We ran r²SCAN ΔSCF on r²SCAN+rVV10 geometries on a C atom (in C2H3O2; bonded to 2 O and C) of reacted acetic acid (split into C2H3O2 (on Hf) and H (on O)) on bare amorphous HfO2 (coverage 0.84 per nm²) (remark: its lab check passed, but had no case like this; one small patch, and a learned potential made the glass; other products may be lower; less sure, as electrons probably drifted into a level that the hole pulls down) and found that its binding energy Eb of the carbon 1s level with respect to the vacuum level of the surface without adsorbates (calibrated to one measured line) is 293.93 eV.

We ran r²SCAN ΔSCF on r²SCAN+rVV10 geometries on a C atom (in C4H11HfO2; bonded to 2 H, O and C; one of 2 alike) of the adsorbed product of the step O-Hf(OEt)3* → O-HfH(OEt)2* + MeCH=O (earlier: Hf(OEt)4 monomer binds at O-H and loses OEt as EtOH) on α-cristobalite SiO2(101) with 4.9 Q³ silanols/nm² (surface coverage 0.61 nm⁻²) (remark: its lab check passed, but had no case like this; the product may have lower forms) and found that its binding energy Eb of the carbon 1s level with respect to the vacuum level of the surface without adsorbates (calibrated to one measured line) is 291.89 eV.

We ran r²SCAN ΔSCF on r²SCAN+rVV10 geometries on a C atom (in C12H29N3Ta; bonded to 3 H and C; one of 7 alike) of the adsorbed product of the step O-H* + Ta(NtBu)(NEt2)3 → O-Ta(NtBu)(NEt2)2* + HNEt2 on (0001)-oriented α-Al2O3 with its surface hydroxylated to 15.3 bridging OH per nm² (surface coverage 0.73 nm⁻²) (remark: its lab check passed, but had no case like this; the product may have lower forms) and found that its binding energy Eb of the carbon 1s level with respect to the vacuum level of the surface without adsorbates (calibrated to one measured line) is 288.72 eV.